Simulation summary

According to revTPSS, monoclinic Al$_2$TaNbO$_8$ (Cm, #8) has a mean electron effective mass of 1.43 electron masses.
According to DFT-HSE06, rhombohedral Ba$_2$BiTaO$_6$ (remark: doubtful: the cell's symmetry or starting geometry may have kept it from a lower structure) has a mean electron effective mass of 0.49 electron masses.
According to HLE17, triclinic C$_{10}$H$_{14}$O$_4$Pt (P-1, #2) (P = 4 GPa) (remark: doubtful) has a mean electron effective mass of 3.41 electron masses.
According to DFT-PBEsol, rhombohedral PbBi$_2$HfO$_6$ (R3, #146) has a mean electron effective mass of 0.87 electron masses.